First-principles data

BEEF-vdW gives PtNbS$_2$Se$_2$ (P$\bar{3}$m1) (remark: doubtful: it relaxed to a cell whose proportions differ from the given one's by over 8%) a compression modulus of 23 GPa. GGA-PBEsol predicts that BiIn$_2$AgS$_2$ (I$\bar{4}$m2) has a compression modulus of 50 GPa. r²SCAN predicts that potassium silyl (P2$_1$/m) has a compression modulus of 13 GPa. MACE-MPA-0 (machine-learned potential) predicts that SnNiTe$_2$ (R$\bar{3}$m) has a compression modulus of 59 GPa. SevenNet-l3i5 (machine-learned potential) gives PtCa$_2$N$_2$ (I4/mmm) a compression modulus of 66 GPa. GGA-PBEsol gives AgPtTi$_4$ (Cmmm) a compression modulus of 153 GPa. PET-OMat-S (machine-learned potential) predicts that HgAgLiSiSe$_3$Te (P1) has a compression modulus of 34 GPa. HSE gives W$_3$B$_2$ (P4/mbm) a compression modulus of 360 GPa. GGA-PBEsol predicts that NiFeNbSi$_2$ (I$\bar{4}$m2) has a compression modulus of 216 GPa. SevenNet-0+D3(BJ) (machine-learned potential) predicts that monoclinic Zn₃SeTeS (Cc, No. 9) has a compression modulus of 61 GPa. GGA-PBEsol predicts that Cu$_2$SiSe$_3$ (Cmc2$_1$) has a compression modulus of 75 GPa. GGA-PBEsol gives GaSc$_2$YN (P4/mmm) a compression modulus of 110 GPa. MACE-MPA-0 (machine-learned potential) predicts that GaAl$_4$CuO$_8$ (R3m) has a compression modulus of 199 GPa. PET-MAD-S 1.6 (machine-learned potential) gives ordered Mg$_{0.2}$Zn$_{0.8}$Se$_{0.6}$Te$_{0.4}$ (R3m) a compression modulus of 51 GPa. HSE predicts that PdRhTa$_2$ (P4/mmm) has a compression modulus of 238 GPa. PET-OMat-S (machine-learned potential) gives AgPdY$_2$ (P4/mmm) a compression modulus of 74 GPa.